crystal	symmetry	system	functional	largest displacement magnitude among host-lattice atoms [Å]
monoclinic Zr-Ta-Mo compound ZrTa5Mo6	C2/m	neutral Ta on the Mo site (14-fold site), 24 atoms per supercell	r2SCAN	0.051
monoclinic Ti-Ta-W compound TiTa5W6	C2/m	neutral interstitial O, 24 atoms per supercell	r2SCAN	0.337
tetragonal KBC4N4	I4_1/a	neutral native C interstitial, 40 atoms per supercell	r2SCAN	1.558
orthorhombic Sr5Ge2Sb	Fmmm	neutral vacancy on the Ge sublattice, 32 atoms per supercell	r2SCAN	0.139
Ba8Au2AgP	P2/m	neutral N interstitial, 24-atom cell	PBEsol	0.767
tetragonal Y-Ag-In compound Y5Ag2In	I4/mcm	neutral interstitial O, 32 atoms per supercell	r2SCAN	0.062
Ti6GaSn2	P31m	neutral Sn interstitial, 27-atom cell	PBEsol	1.613
trigonal Cd5ZnS5Te	P3m1	neutral native Zn interstitial, 36 atoms per supercell	r2SCAN	0.238
trigonal rubidium magnesium iridium chloride RbMgIrCl6	P312	neutral native Mg interstitial, 27 atoms per supercell	r2SCAN	1.138
monoclinic Ta3Nb5As3P5	Cm	neutral interstitial H, 32 atoms per supercell	r2SCAN	0.042
vacancy-ordered double perovskite Cs2PtI6	-	neutral native Pt interstitial, 36 atoms per supercell	r2SCAN	0.330
triclinic barium strontium chromium fluoride BaSr2CrF8	P-1	neutral interstitial Cu, 36 atoms per supercell	HSE06	1.602
monoclinic MgCd5S2Te4	Cm	neutral native Mg interstitial, 24 atoms per supercell	HSE06	1.545
orthorhombic HgZnSTe	I2_12_12_1	neutral native S interstitial, 32 atoms per supercell	HSE06	1.184
Mg12PtIn3	P4/mmm	neutral In interstitial, 32-atom cell	r2SCAN	2.534
rhombohedral platinum silver bismuth oxide PtAgBi2O6	R3	neutral interstitial B, 30 atoms per supercell	PBEsol	1.628